Calculated properties

Q: What does r²SCAN give for Ca2AgAu4Zn3 (space group P-4m2)?
A: The unscreened plasma frequency is 5.30 eV, the root-mean-square Fermi velocity is 8.06 ×10⁵ m/s, the ρλ is 14.8 ×10⁻¹⁶ Ω m², the lowest plasma frequency ωp is 4.72 eV, the maximum plasma energy ħω_p is 5.57 eV and the ρ0λ along the best axis is 13.4 ×10⁻¹⁶ Ω m².